First-principles data

rev-vdW-DF2 gives CH$_{3}$CHO* + O* → CH$_{2}$CHO* + OH* on Mo(110) (remark: this method missed its lab check) an E$_{act}$ vs. separately adsorbed reactants of 1.37 eV. RPBE//rev-vdW-DF2 predicts that CH$_{3}$CH$_{2}$C(O)CHCHCHCH* + O* → CH$_{3}$CHC(O)CHCHCHCH* + OH* on Rh(111) (remark: the barrier may be too low, as DFT didn't follow the whole path) has an E$_{act}$ vs. separately adsorbed reactants of 0.91 eV. r2SCAN+rVV10//rev-vdW-DF2 gives conversion of surface-bound cyclo[C(CHCH$_{2}$)CHCHCHCHCH] to cyclo[C(CHCH)CHCHCHCHCH] by O adatoms, with OH* as co-product, on Ru(10$\bar{1}$1) (remark: the same calculation in rev-vdW-DF2 missed its lab check) an E$_{act}$ vs. separately adsorbed reactants of 1.49 eV. r2SCAN+rVV10//rev-vdW-DF2 gives H$_{2}$O* + I* → HI* + OH* on Ru/Si-terminated CsCl-type RuSi(110) (remark: the same calculation in rev-vdW-DF2 missed its lab check) an E$_{act}$ vs. separately adsorbed reactants of 1.28 eV. RPBE//rev-vdW-DF2 gives the reaction RhCl(CO)2* + Si* → Rh(CO)2* + SiCl* on Si-terminated MnP-type RhSi(011) (axes b < a < c) an E$_{act}$ vs. separately adsorbed reactants of 0.52 eV. rev-vdW-DF2 predicts that CCHCH$_{2}$CHCCH$_{2}$CH$_{2}$CO* + O* → CCHCH$_{2}$CHCCHCH$_{2}$CO* + OH* on Ir(111) (remark: this method missed its lab check) has an E$_{act}$ vs. separately adsorbed reactants of 1.31 eV. r2SCAN+rVV10//rev-vdW-DF2 gives the reaction TiI4* + SiCl3* → TiI3* + SiCl3I* on the Si-terminated C54-TiSi2(111) surface (remark: the same calculation in rev-vdW-DF2 missed its lab check; close to its periodic image, so may depend on the cell's size; only an estimate, as no saddle converged; further bonds break past the saddle) an E$_{act}$ vs. separately adsorbed reactants of 0.64 eV. RPBE//rev-vdW-DF2 gives CHCHCHCHCH* + O* → CHCHCHCHC* + OH* on Co(0001) an E$_{act}$ vs. separately adsorbed reactants of 1.06 eV.